Computed values

* amorphous SiO<sub>2</sub> with 4.1 OH/nm², pentakis(dimethylamido)tantalum adsorbed on a full inhibitor layer of bis(dimethylamino)dimethylsilane (bound by SiMe2(NMe2)2 + H* → SiC4H12N* + C2H7N; 2.1 per nm²), 1.45 nm² cell, gas at 10 Pa: transition-state theory on HSE06-D3(BJ)//r2SCAN+rVV10 (remark: not checked against measurements; one patch of a glass that a learned potential made; the slab has a lower form; with estimated vibrations) log10 θ<sub>mol</sub>,eq (fractional, non-reactive) at 250 °C -8.2
* Ru (0001), bare, MoCl5 adsorbed on a full inhibitor layer of butanethiol (bound by BuSH → C4H9S* + ½ H2; 5.7 per nm²), less one molecule per cell,, 1.57 nm² cell, gas at 10 Pa: transition-state theory on r2SCAN+rVV10 (remark: not checked against measurements; it binds more strongly between the inhibitors; the adsorbed precursor is ionized, so this holds only at about one per cell; with estimated vibrations) log10 θ<sub>mol</sub>,eq (fractional, non-reactive) at 400 °C 0.0
* W (110), bare, MoCl5 adsorbed on a full inhibitor layer of 1,3-dimethylimidazol-2-ylidene (bound by IMe → C5H7N2* + ½ H2; 3.4 per nm²), less one molecule per cell,, 1.48 nm² cell, gas at 10 Pa: transition-state theory on optB88-vdW//r2SCAN+rVV10 (remark: not checked against measurements; with estimated vibrations) log10 θ<sub>mol</sub>,eq (fractional, non-reactive) at 400 °C 0.0